wurtzite zinc monosulfide, applied [1-100]–[0001] shear of +4.5% by HISS -> computed band-gap energy 3.91 eV [experimental value: unstrained ZnS (2H, P63mc): band gap 3.91 eV (2 K, gap at Gamma)]
Ni3W [Pm-3n, #223] by HISS -> computed band-gap energy 0.00 eV
SrGe2Se3 [P-3m1, #164] by GW (G₀W₀@PBE) -> computed band-gap energy 1.18 eV
Li5HF4 [R-3m] by RS-DDH -> computed band-gap energy 8.69 eV
CdZn4S4Se [R3m] by HISS -> computed band-gap energy 2.23 eV
AlSiO3 [P-31m] by rMS-RPBEl -> computed band-gap energy 4.48 eV
AlAuS2 [P3m1, #156], constrained to the AgAlS2 lattice by r²SCAN -> computed band-gap energy 1.55 eV
Ni6InSn5 [R32] by r²SCAN -> computed band-gap energy 0.00 eV